[r2SCAN molecular dynamics] rearranged form of amorphous SiO2 with F, one impact of a neutral 25 eV Ar atom, incidence: normal, impact parameters: 0.56 Å (F, 1.4 Å deep) and 0.92 Å (Si, 2.3 Å deep), slab temperature: 0 K, depth origin: topmost host atom, positive downward (remark: the total energy wasn't well conserved; one trajectory, not a mean; a learned potential made the glass): potential energy change at 67.3 fs = 15.24 eV, potential energy change at 164.5 fs = 12.35 eV, potential energy change at 271 fs = 9.61 eV, potential energy change at 379.7 fs = 9.33 eV, potential energy change at 487.6 fs = 7.76 eV, potential energy change at 529.6 fs = 7.13 eV
[PBEsol] Al vacancy on Al-terminated D513 Ni2Al3(10-10), unreconstructed, termination with the lowest surface energy (remark: the same calculation in r2SCAN missed its lab check on pure metals' adatoms): migration barrier along [010] = 1.53 eV, E_f + Em, diffusion ∥ [010], stoichiometric, 300 °C = 2.41 eV, migration energy barrier transverse to [010] = 2.02 eV, effective diffusion barrier across [010], formation energy plus migration barrier, stoichiometric crystal at 300 °C = 2.89 eV
[r2SCAN+rVV10] free-standing (201) slab of antipolar orthorhombic (Pbca) ZrO2 with 8 cation layers, indexed with a = 10.1 Å, b = 5.3 Å, c = 5.1 Å, no adsorbates (remark: this method missed its lab check): percentage change from bulk in the separation of cation layers 1 and 2 (labelled from the surface inwards, mean of upper and lower faces) = -4.8 %, percentage change from bulk in the separation of cation layers 2 and 3 (labelled from the surface inwards, mean of upper and lower faces) = -0.6 %, percentage change from bulk in the separation of cation layers 3 and 4 (labelled from the surface inwards, mean of upper and lower faces) = 0.2 %, percentage change from bulk in the separation of cation layers 4 and 5 (labelled from the surface inwards, mean of upper and lower faces) = -1.3 %
[LAK on r2SCAN geometries] non-crystalline In-Zn oxide of metal composition In:Zn = 2:1, O atom (bonded to 3 In and 1 Zn; 3.02 Å from the defect) at interstitial H (charge +1; as a hydroxyl; nearest metals Zn at 2.4 Å, Zn at 2.5 Å, In at 2.6 Å, In at 2.7 Å and In at 2.9 Å) (remark: such values missed their lab check; a learned potential made the glass): ¹⁷O QCC (C_Q) = -2.70 MHz
[optB88-vdW//rev-vdW-DF2] *AlHI → *AlI + *H on the Al/Ni-terminated NiAl(110) facet (remark: this method puts whole depositions too far uphill): reaction energy with each species adsorbed separately = -0.14 eV
[ωB97X-D3(BJ)] gaseous WClBr3⁺, doublet, cation of: tribromochlorotungsten: W-Cl internuclear distance = 2.179 angstrom, centre-to-ligand W–Br distance = 2.314 angstrom, Br-W-Br bond angle (min.) = 107 degrees, widest Br–W–Br angle = 112 degrees, smallest Br–W–Cl bond angle = 107 degrees, widest Br–W–Cl angle = 116 degrees
[ωB97M-V//ωB97X-D3(BJ)] gas-phase ion-pair formation e⁻ + Ru(OMe)3 → Ru(OMe)2⁻ + OCH3⁺ (rearranged) + e⁻ (remark: not checked against measurements): thermodynamic threshold energy at 0 K = 8.39 eV
[r2SCAN on PBEsol geometries] NiSi (Pnma), C atoms dispersed at random in the lattice interstices, 3.1 per 100 host lattice sites, initially placed at the site picked by a machine-learned interatomic potential (remark: the interstitials may not be on their most stable site; many defects may have changed form on relaxing): Fermi-level DOS per atom = 0.28 states/(eV atom)
[LAK + Boltzmann transport with a constant mean free path] Ba2Bi3 (Immm), r2SCAN structure, axes a < b < c (remark: the same calculation in r2SCAN missed its lab check; without dispersion, so weakly bound layers or chains may lie too far apart; so anisotropic that a polycrystal's value can lie far from the mean): apparent carrier concentration from the magnitude of the mean Hall coefficient at 295 K = 0.468 ×10²² cm⁻³, ratio of Hall mobility to mean free path (in nm) at 295 K = 5.00 cm² V⁻¹ s⁻¹
[DD-PBE0 on HSE06 geometries] diamond (C), As-vacancy pair (As_C–V_C), charge +1, spin 1, about D3d symmetry, nucleus: C with 4 C at 1.51 to 1.56 Å, 1.51 Å from the atom with the most spin, mean of 12 alike: A_iso(¹³C) = -2.44 MHz, dipolar ¹³C hyperfine coupling constant T (A∥ = a_iso + 2T) = 0.98 MHz, ∫(ρ↑ − ρ↓) dV over the atom's Voronoi cell = 0.010 electrons
[r2SCAN+rVV10] Be-Zr co-doped wurtzite AlN with 12.5% Be and 12.5% Zr on the cation sites, zero stress, single Al36Be6Zr6N48 SQS, monodomain state (remark: not checked against measurements; linear only in small strains; functionals disagree widely): e33 = 0.77 C/m2
[r2SCAN with half a core hole] non-crystalline In-Zn oxide of metal composition In:Zn = 1:1, O atom (neighbours Zn at 2.02 Å (which has 3 O), Zn at 2.03 Å (5 O), In at 2.06 Å (5 O), In at 2.15 Å (5 O); 2.67 Å from the defect) at an O vacancy (charge 0; the missing O was bonded to 3 In and 1 Zn; nearest metals Zn at 1.8 Å, In at 2.0 Å, In at 2.5 Å, In at 2.7 Å and Zn at 2.8 Å), broadening = 1 eV, energy calibrated to expt. ZnO peak (remark: such values missed their lab check; a learned potential made the glass): O K-edge absorption onset at a cross section of 0.25 Mb = 531.44 eV, E_centroid (O K-edge XAS, 528–548 eV) = 538.72 eV, O K-edge XANES peak energy (peak 1 of 5) = 533.2 eV, energy of the 2nd of 5 peaks in the O K-edge XANES = 535.1 eV, O K-edge XANES peak position (peak 3 of 5) = 538.4 eV, O K-edge XAS peak position (4th of 5 peaks) = 543.1 eV
[r2SCAN+rVV10//rev-vdW-DF2] elementary step MoO(CH3)F3* + H* → MoOF3* + CH4* on Mo(110) (remark: this method puts whole depositions too far uphill): reaction energy with each species adsorbed separately = 0.28 eV
[rev-vdW-DF2//r2SCAN+rVV10] bare AlN(11-20) surface, reaction NH3(g) → NH2* + H* (dissociative adsorption; NH2 goes to the Al atom and H to the N atom) at two bonded surface atoms (bare Al and bare N), 1.07 nm² surface cell (remark: not checked against measurements): binding energy before reaction (negative if bound) = -1.85 eV, overall reaction energy, from the separated reactants to the product = -1.45 eV
[scalar-relativistic Hartree-Fock] an isolated pair of neutral Ga and Hg atoms, lowest electronic state found, relative to the separate atoms (remark: not checked against measurements): interatomic potential at 0.35 Å = 8598.1 eV, interatomic potential at 0.4 Å = 5897.4 eV, interatomic potential at 0.45 Å = 4171.4 eV, interatomic potential at 0.5 Å = 2993.2 eV, interatomic potential at 0.6 Å = 1572.8 eV, interatomic potential at 0.7 Å = 881.5 eV
[scalar-relativistic r2SCAN] an isolated pair of neutral C and S atoms, lowest electronic state found, spin-unrestricted: S² expectation value at an internuclear distance of 0.07 Å = 6.00, S² expectation value at an internuclear distance of 0.1 Å = 6.00, S² expectation value at an internuclear distance of 0.125 Å = 2.01, S² expectation value at an internuclear distance of 0.2 Å = 2.00, S² expectation value at an internuclear distance of 0.25 Å = 2.00, S² expectation value at an internuclear distance of 0.3 Å = 2.00
[optB88-vdW//rev-vdW-DF2] the reaction MeCpH* → (MeCp)* + H* on Pt(111), MeCpH: 1-methylcyclopentadiene (remark: the same calculation in rev-vdW-DF2 missed its lab check): barrier height from the adsorbed reactant to the transition state = 0.71 eV, ETS relative to the gas-phase reactant = -1.61 eV
[rev-vdW-DF2] dissociation of adsorbed MoCl into adsorbed Mo and Cl on Si-terminated Mo5Si3(110): dTS(Mo-Cl), breaking bond = 3.58 angstrom, magnitude of the imaginary vibrational wavenumber at the saddle point, slab kept rigid = 27 cm-1, net Bader charge of the adsorbate at the transition state = -0.63 e, zero-point energy contribution to the forward activation barrier = -0.01 eV
[optB88-vdW//rev-vdW-DF2] cyclo-CH2CH2CH2CH2CH2CH2_ads at the Ni(111) surface (remark: the same calculation in rev-vdW-DF2 missed its lab check on binding energies): harmonic free energy of adsorption at 10 Pa and 200 °C = 0.36 eV, harmonic free energy of adsorption at 10 Pa and 300 °C = 0.58 eV, harmonic free energy of adsorption at 10 Pa and 400 °C = 0.80 eV
[PBE0-D3(BJ)/SMD//B3LYP-D4] the aqueous cleavage of the Si-Si bond of Si(SiH3)(OH)2-SiH3 (a cluster model of silicon) by HF2⁻, 3 further explicit waters, etchant at 1 mol/L, associative path (remark: this method missed its lab check; in ωB97M-V/SMD it lies below a neighboring minimum, so is no barrier from that side): ΔG‡ for H transfer via TS3 measured from the separated reactants at 25 °C = 33.9 kJ/mol
[r²SCAN] scandium-doped Hf0.5Zr0.5O2 in the polar Pca2_1 phase, Sc on 6.25% of cation sites with compensating V_O on 1.56% of O sites, (001) film, +2% biaxial strain, Hf15Zr15Sc2O63 SQS cell, single domain, axis 1 = long axis, axis 3 ∥ P (fluorite reference) (remark: not checked against measurements): e33 = -1.88 C/m2, e31 = -3.07 C/m2, e32 = -1.89 C/m2, e15 = -0.59 C/m2, e24 = 0.44 C/m2
[r²SCAN] In-Ga-Zn oxide (amorphous, 3:1:1 metal atomic ratio), O atom (of those within 4 Å) whose 1s level changes most at an O vacancy holding one H (charge -1; with two electrons trapped on metals) (remark: such values missed their lab check; a learned potential made the glass; most sites may ionize in a larger cell; some sites include a lasting rearrangement of the glass; most sites are probably less stable than at charge +1): unsigned ¹⁷O QCC (C_Q), avg. of 9 sites = 3.61 MHz, smallest absolute ¹⁷O quadrupole coupling constant C_Q among 9 sites = 1.90 MHz, ¹⁷O C_Q magnitude (max of 9 sites) = 5.26 MHz, spread (1 s.d.) in the absolute value of the nuclear quadrupole coupling constant C_Q of ¹⁷O among 9 sites = 1.17 MHz
[transition-state theory on rev-vdW-DF2//r2SCAN+rVV10] bare TiN(100) surface, tetrakis(dimethylamido)molybdenum adsorbed on a full inhibitor layer of aniline (bound by aniline → C6H6N* + ½ H2; 4.5 per nm²), less one molecule per cell,, 1.78 nm² supercell (remark: not checked against measurements; with estimated vibrations): common logarithm of k_des in s⁻¹ for the molecularly adsorbed species leaving intact at 150 °C = 11.9
[r²SCAN] an As dangling bond (backed by two Ga and one In) near the interface of Al2O3 on In0.5Ga0.5As(110), 1.0 Å into the In0.5Ga0.5As from interface 2, the lower (110) face of In0.5Ga0.5As against Al2O3 (remark: one site in one model; shallow levels aren't counted): defect charge q stable over the whole In0.5Ga0.5As bandgap = -1 e